Computed values

At the PBEsol level, Si6O (P-31c, No. 163) shows a volume of 13.0 Å³ per atom.
According to r2SCAN, TaCuCoAl (P4mm, No. 99) has a volume of 13.1 Å³ per atom.
According to CHGNet 0.3.0 (machine-learned potential), ZrTiN2O (Cm, No. 8) has a volume of 11.3 Å³ per atom.
According to PBE+D3(BJ), LiNb2O5 (Pmmn, No. 59) has a volume of 12.3 Å³ per atom.
According to GFN1-xTB (tight binding), W2S3Se (P3m1, No. 156) has a volume of 17.4 Å³ per atom.
According to PBEsol, Pd2Ni2GeSi3 (Pm, No. 6) has a volume of 13.6 Å³ per atom.
At the PET-OMAD-S+D3(BJ) (machine-learned potential) level, Mo3WS8 (Imm2) (+0.5% biaxial strain in the (010) plane) shows a volume of 16.5 Å³ per atom.
According to MACE-MPA-0 (machine-learned potential), HfZr4TiN6 (Cm, No. 8) ((100) biaxial strain, ε = -2.4%) has a volume of 11.4 Å³ per atom.
At the PBE level, MgAl2CSi (P3m1, No. 156) (at a pressure of 3 GPa) shows a volume of 14.9 Å³ per atom.
According to LDA, Ca2NbWO6 (P4/m) (at 8 GPa) has a volume of 11.3 Å³ per atom.
At the PET-OMat-S (machine-learned potential) level, Sn3Si (P3m1, No. 156) (-2.25% axial strain in the [0001] direction) shows a volume of 31.8 Å³ per atom.
At the GFN1-xTB (tight binding) level, Pb4SnSeTe4 (Imm2, No. 44) (+2.4% axial strain in the [001] direction) shows a volume of 28.4 Å³ per atom.
At the PET-OMat-S (machine-learned potential) level, TaNbC2 (R-3m, No. 166) (at a pressure of 3 GPa) shows a volume of 11.2 Å³ per atom.
According to PET-OMat-S (machine-learned potential), Ti3W3C5 (Cm, No. 8) ((001) biaxial strain, ε = +0.8%) has a volume of 11.3 Å³ per atom.
At the PBE level, Ni2PAsS2 (P21, No. 4) ((001) biaxial strain, ε = -1%) shows a volume of 14.7 Å³ per atom.
According to PBE+D3(BJ), AlB5P6 (P-62m, No. 189) (at a pressure of 2 GPa) has a volume of 15.5 Å³ per atom.